[GGA-PBEsol] PtV3N (Pm-3m): B_0 = 273 GPa
[GGA-PBEsol] ordered RuRh2In2.5Ga0.5 (I4mm): B_0 = 183 GPa
[SevenNet-l3i5 (machine-learned potential)] ordered Fe2Al0.5Ga0.5B2 (C2/m): B_0 = 220 GPa
[MACE-MPA-0 (machine-learned potential)] Sc2Pt2Ni2ZnIn (P-4m2): B_0 = 132 GPa
[HSE06 hybrid DFT] Cu3RbSSe (P3m1): B_0 = 14 GPa
[r2SCAN meta-GGA] Co2BaSb2 (I4/mmm): B_0 = 54 GPa
[MACE-MPA-0 (machine-learned potential)] LiSc2TaO6 (P21/c): B_0 = 107 GPa
[HSE06 hybrid DFT] PbGe2Si5 (Pmm2): B_0 = 78 GPa
[r2SCAN meta-GGA] In2PBi (I-42d): B_0 = 49 GPa
[r2SCAN meta-GGA] CoCuAl2 (Imm2): B_0 = 161 GPa
[HSE06 hybrid DFT] NbTaVC3 (P-3m1): B_0 = 336 GPa
[GGA-PBEsol] CdSnBr6 (R-3): B_0 = 23 GPa